Computed values

## amorphous In-Ga-Zn-O (In:Ga:Zn = 2:1:3), In atom (with a share of the trapped electrons; neighbours O at 2.16, 2.17 and 2.19 Å; nearest metal Zn at 2.62 Å; 4.66 Å from the defect) at interstitial H (charge -1; as a hydroxyl; nearest metals Zn at 2.1 Å, Zn at 2.3 Å, Zn at 2.4 Å, In at 2.5 Å and In at 2.7 Å)
HSE06 on r2SCAN geometries results
remark: such values missed their lab check, which had only other elements; a learned potential made the glass; the structure isn't a minimum in HSE06; metals trap two of the electrons, and in HSE06 such forms are almost never as stable as charge +1; includes a lasting rearrangement of the glass
¹¹⁵In quadrupolar coupling constant C_Q: -325 MHz
EFG tensor asymmetry: 0.35

## amorphous In-Ga-Zn-O (In:Ga:Zn = 4:1:1), In atom (bonded to 6 O; 3.68 Å from the defect) at an O vacancy (charge +2; the missing O was bonded to 4 In; nearest metals In at 2.2 Å, In at 2.4 Å, In at 2.5 Å, In at 2.7 Å and In at 3.6 Å)
HSE06 on r2SCAN geometries results
remark: such values missed their lab check, which had only other elements; a learned potential made the glass
¹¹⁵In quadrupolar coupling constant C_Q: -93 MHz

## amorphous In-Ga-O with In:Ga = 3:1, In atom (bonded to 6 O; 3.94 Å from the defect) at interstitial H (charge -1; as a hydroxyl; nearest metals In at 2.3 Å, In at 2.4 Å, In at 2.7 Å, In at 2.9 Å and In at 2.9 Å)
DFT (r2SCAN) results
remark: such values missed their lab check, which had only other elements; a learned potential made the glass; metals trap two of the electrons, and in HSE06 such forms are almost never as stable as charge +1
¹¹⁵In quadrupolar coupling constant C_Q: -294 MHz
EFG tensor asymmetry: 0.35

## amorphous In2O3, In atom (neighbours O at 2.08, 2.10, 2.16 and 2.20 Å; H at 1.88 Å; nearest metal In at 3.23 Å; 1.88 Å from the defect) at an O vacancy holding one H (charge +1; as H on metal; the missing O was bonded to 3 In; nearest metals In at 2.1 Å, In at 2.2 Å, In at 2.3 Å, In at 3.1 Å and In at 3.2 Å)
HSE06 on r2SCAN geometries results
remark: such values missed their lab check, which had only other elements; a learned potential made the glass
¹¹⁵In quadrupolar coupling constant C_Q: 277 MHz
EFG tensor asymmetry: 0.30

## amorphous In-Zn-O with In:Zn = 1:5, In atom (bonded to 6 O; 3.93 Å from the defect) at interstitial H (charge -1; as a hydroxyl; nearest metals Zn at 2.5 Å, Zn at 2.5 Å, Zn at 2.5 Å, Zn at 2.6 Å and Zn at 3.1 Å)
HSE06 on r2SCAN geometries results
remark: such values missed their lab check, which had only other elements; a learned potential made the glass; it may ionize in a larger cell; metals trap two of the electrons, and in HSE06 such forms are almost never as stable as charge +1
¹¹⁵In quadrupolar coupling constant C_Q: 169 MHz

## amorphous In-Ga-O with In:Ga = 1:5, In atom (bonded to 5 O; 3.61 Å from the defect) at an O vacancy holding one H (charge -1; as H on metal; the missing O was bonded to 1 In and 2 Ga; nearest metals Ga at 1.7 Å, In at 1.8 Å, Ga at 2.2 Å, Ga at 3.2 Å and Ga at 3.3 Å)
HSE06 on r2SCAN geometries results
remark: such values missed their lab check, which had only other elements; a learned potential made the glass; metals trap two of the electrons, and in HSE06 such forms are almost never as stable as charge +1
¹¹⁵In quadrupolar coupling constant C_Q: 122 MHz

## amorphous In-Ga-Zn-O (In:Ga:Zn = 5:1:6), In atom (bonded to 6 O; 3.80 Å from the defect) at an O vacancy with one H 2.4 Å away (charge -1; as H on metal; the missing O was bonded to 1 In and 2 Zn; the metals nearest to the vacant site are Zn at 1.5 Å, Zn at 1.6 Å, In at 2.4 Å, Zn at 2.8 Å and Zn at 2.9 Å)
HSE06 on r2SCAN geometries results
remark: such values missed their lab check, which had only other elements; a learned potential made the glass; it may ionize in a larger cell; metals trap two of the electrons, and in HSE06 such forms are almost never as stable as charge +1
¹¹⁵In quadrupolar coupling constant C_Q: 138 MHz

## amorphous In-Zn-O with In:Zn = 1:2, In atom (with a share of the trapped electrons; neighbours O at 2.15, 2.21, 2.28, 2.31 and 2.34 Å; nearest metal Zn at 2.74 Å; 1.95 Å from the defect) at an O vacancy (charge 0; the missing O was bonded to 3 In and 2 Zn; nearest metals Zn at 1.6 Å, In at 1.9 Å, In at 2.4 Å, Zn at 2.4 Å and In at 2.7 Å)
HSE06 on r2SCAN geometries results
remark: such values missed their lab check, which had only other elements; a learned potential made the glass; includes a lasting rearrangement of the glass
¹¹⁵In quadrupolar coupling constant C_Q: -169 MHz
EFG tensor asymmetry: 0.22

## amorphous In-Ga-O with In:Ga = 2:1, In atom (bonded to 5 O; to 6 O without the defect; 2.97 Å from the defect) at interstitial H (charge +1; as a hydroxyl; nearest metals In at 2.4 Å, In at 2.4 Å, In at 3.0 Å, Ga at 3.1 Å and Ga at 3.1 Å)
HSE06 on r2SCAN geometries results
remark: such values missed their lab check, which had only other elements; a learned potential made the glass; the sign means little, as η is near 1
¹¹⁵In quadrupolar coupling constant C_Q: -366 MHz

## amorphous In-Ga-Zn-O (In:Ga:Zn = 2:3:1), In atom (bonded to 5 O at 2.05 to 2.26 Å), pristine, quenched model 6
DFT (r2SCAN) results
remark: such values missed their lab check, which had only other elements; a learned potential made the glass; the sign means little, as η is near 1
¹¹⁵In quadrupolar coupling constant C_Q: 162 MHz
EFG tensor asymmetry: 0.97

## amorphous In-Zn-O with In:Zn = 2:1, In atom (bonded to 6 O; 3.75 Å from the defect) at an O vacancy (charge +2; the missing O was bonded to 4 In; nearest metals In at 2.1 Å, In at 2.3 Å, In at 2.5 Å, In at 2.6 Å and In at 3.3 Å)
LAK on r2SCAN geometries results
remark: such values missed their lab check, which had only other elements; a learned potential made the glass
¹¹⁵In quadrupolar coupling constant C_Q: -133 MHz

## amorphous In-Zn-O with In:Zn = 1:1, In atom (bonded to 6 O; 3.60 Å from the defect) at an O vacancy holding one H (charge +1; as H on metal; the missing O was bonded to 3 In and 1 Zn; nearest metals Zn at 1.8 Å, In at 2.2 Å, In at 2.3 Å, In at 2.8 Å and In at 2.9 Å)
HSE06 on r2SCAN geometries results
remark: such values missed their lab check, which had only other elements; a learned potential made the glass
¹¹⁵In quadrupolar coupling constant C_Q: 245 MHz

## amorphous In-Ga-O with In:Ga = 1:2, In atom (bonded to 6 O; to 5 O without the defect; 2.67 Å from the defect) at an O vacancy (charge 0; the missing O was bonded to 2 In and 1 Ga; nearest metals Ga at 1.6 Å, In at 1.7 Å, In at 2.7 Å, In at 2.9 Å and Ga at 3.4 Å)
LAK on r2SCAN geometries results
remark: such values missed their lab check, which had only other elements; a learned potential made the glass
¹¹⁵In quadrupolar coupling constant C_Q: -313 MHz

## amorphous In-Zn-O with In:Zn = 1:3, In atom (bonded to 5 O; 3.66 Å from the defect) at interstitial H (charge +1; as a hydroxyl; nearest metals Zn at 2.4 Å, Zn at 2.4 Å, Zn at 2.5 Å, Zn at 2.5 Å and In at 3.0 Å)
DFT (r2SCAN) results
remark: such values missed their lab check, which had only other elements; a learned potential made the glass; includes a lasting rearrangement of the glass; the sign means little, as η is near 1
¹¹⁵In quadrupolar coupling constant C_Q: -55 MHz
EFG tensor asymmetry: 0.90

## amorphous In-Ga-Zn-O (In:Ga:Zn = 3:2:1), In atom (bonded to 5 O at 2.08 to 2.20 Å), pristine, quenched model 4
DFT (r2SCAN) results
remark: such values missed their lab check, which had only other elements; a learned potential made the glass
¹¹⁵In quadrupolar coupling constant C_Q: 156 MHz
EFG tensor asymmetry: 0.76

## amorphous In-Ga-Zn oxide (In:Ga:Zn = 10:1:1), In atom (bonded to 6 O at 2.09 to 2.28 Å), defect-free, quenched sample 7
HSE06 on r2SCAN geometries results
remark: such values missed their lab check, which had only other elements; a learned potential made the glass
¹¹⁵In quadrupolar coupling constant C_Q: -202 MHz

## amorphous In-Ga-O with In:Ga = 1:1, In atom (bonded to 6 O; 3.06 Å from the defect) at interstitial H (charge -1; as a hydroxyl; nearest metals Ga at 2.6 Å, In at 2.7 Å, In at 2.9 Å, In at 2.9 Å and Ga at 2.9 Å)
LAK on r2SCAN geometries results
remark: such values missed their lab check, which had only other elements; a learned potential made the glass; metals trap two of the electrons, and in HSE06 such forms are almost never as stable as charge +1
¹¹⁵In quadrupolar coupling constant C_Q: -159 MHz

## amorphous In-Ga-Zn-O (In:Ga:Zn = 3:1:1), In atom (bonded to 5 O; to 6 O without the defect; 3.93 Å from the defect) at an O vacancy holding one H (charge -1; as H on metal; the missing O was bonded to 3 In and 1 Ga; nearest metals Ga at 1.6 Å, In at 1.8 Å, In at 2.3 Å, In at 2.7 Å and In at 3.4 Å)
HSE06 on r2SCAN geometries results
remark: such values missed their lab check, which had only other elements; a learned potential made the glass; metals trap two of the electrons, and in HSE06 such forms are almost never as stable as charge +1
¹¹⁵In quadrupolar coupling constant C_Q: 225 MHz

## amorphous In-Zn-O with In:Zn = 5:1, In atom (neighbours O at 2.13, 2.15, 2.15 and 2.19 Å; H at 2.01 Å; nearest metal Zn at 3.01 Å; 1.67 Å from the defect) at an O vacancy holding one H (charge -1; as H on metal; the missing O was bonded to 3 In; nearest metals In at 1.7 Å, In at 2.0 Å, In at 2.3 Å, In at 2.9 Å and Zn at 3.4 Å)
LAK on r2SCAN geometries results
remark: such values missed their lab check, which had only other elements; a learned potential made the glass; the structure isn't a minimum in HSE06; it may ionize in a larger cell; metals trap two of the electrons, and in HSE06 such forms are almost never as stable as charge +1
¹¹⁵In quadrupolar coupling constant C_Q: 320 MHz
EFG tensor asymmetry: 0.27

## amorphous In-Ga-Zn-O (In:Ga:Zn = 2:1:2), In atom (bonded to 5 O; 3.96 Å from the defect) at an O vacancy holding one H (charge +1; as H on metal; the missing O was bonded to 2 In and 1 Ga; nearest metals In at 2.0 Å, Ga at 2.0 Å, In at 2.1 Å, Ga at 3.2 Å and Zn at 3.6 Å)
DFT (r2SCAN) results
remark: such values missed their lab check, which had only other elements; a learned potential made the glass; includes a lasting rearrangement of the glass; the sign means little, as η is near 1
¹¹⁵In quadrupolar coupling constant C_Q: -150 MHz
EFG tensor asymmetry: 0.90

## amorphous In-Ga-Zn-O (In:Ga:Zn = 3:1:2), In atom (bonded to 5 O; to 6 O without the defect; 2.35 Å from the defect) at an O vacancy (charge +2; the missing O was bonded to 4 In; nearest metals In at 2.3 Å, In at 2.4 Å, In at 2.5 Å, In at 2.6 Å and Ga at 3.5 Å)
DFT (r2SCAN) results
remark: such values missed their lab check, which had only other elements; a learned potential made the glass
¹¹⁵In quadrupolar coupling constant C_Q: -135 MHz
EFG tensor asymmetry: 0.76

## amorphous In-Ga-Zn-O (In:Ga:Zn = 1:2:1), In atom (bonded to 6 O; 3.34 Å from the defect) at interstitial H (charge -1; as H on metal; nearest metals Zn at 1.6 Å, Zn at 1.8 Å, Zn at 2.9 Å, In at 3.3 Å and Ga at 3.5 Å)
DFT (r2SCAN) results
remark: such values missed their lab check, which had only other elements; a learned potential made the glass; usually not the lowest form at this charge; includes a lasting rearrangement of the glass
¹¹⁵In quadrupolar coupling constant C_Q: -279 MHz
EFG tensor asymmetry: 0.36

## amorphous In-Ga-Zn-O (In:Ga:Zn = 1:3:6), In atom (bonded to 5 O; 3.23 Å from the defect) at interstitial H (charge -1; as H on metal; nearest metals Zn at 1.6 Å, Zn at 1.8 Å, Ga at 2.5 Å, Zn at 3.1 Å and In at 3.2 Å)
HSE06 on r2SCAN geometries results
remark: such values missed their lab check, which had only other elements; a learned potential made the glass; usually not the lowest form at this charge
¹¹⁵In quadrupolar coupling constant C_Q: 227 MHz

## amorphous In-Ga-Zn-O (In:Ga:Zn = 5:1:3), In atom (bonded to 6 O; 3.25 Å from the defect) at an O vacancy (charge +2; the missing O was bonded to 2 In and 2 Zn; nearest metals In at 2.1 Å, Zn at 2.4 Å, In at 2.6 Å, Zn at 2.8 Å and Zn at 2.8 Å)
LAK on r2SCAN geometries results
remark: such values missed their lab check, which had only other elements; a learned potential made the glass; includes a lasting rearrangement of the glass
¹¹⁵In quadrupolar coupling constant C_Q: -170 MHz